Calculated properties

With RPBE ΔSCF on r2SCAN+rVV10 geometries, we obtain for a surface Ir atom (bonded to 9 Ir, and to I of the adsorbate; 1.2 Å below the adsorbate-free surface's top heavy atom; one of 5 alike) beside reacted TiI4 (split into I3Ti (on Ir and O) and I (on Ir)) on Ir(111) slab with a p(2×2) array of O adatoms in threefold fcc positions (¼ monolayer) (surface coverage 0.98 nm⁻²) (remark: its lab check passed, but had no case like this; other products may be lower) a core-level Ir 4f7/2 binding energy (from the Fermi level, calibrated to one measured line) of 60.45 eV and a core-level Ir 4f7/2 binding-energy shift (relative to the substrate's own line) of -0.36 eV.